DFT results

three-coordinated O vacancy next to the La dopant in the polar phase of HfO2 (Δμ(O) = −4 eV)
functional: DFT-HSE06
relaxation energy (1st e⁻): 1.15 eV
optical trap depth E_opt for the first electron: 3.27 eV
EB: 1.70 eV

lone Ge in ZrO2 at Δμ(O) = −2 eV
functional: r²SCAN (Freysoldt)
relaxation energy (1st e⁻): 1.61 eV
optical trap depth E_opt for the first electron: 2.37 eV
effective electron correlation energy U: -0.424 eV
EB: 0.000 eV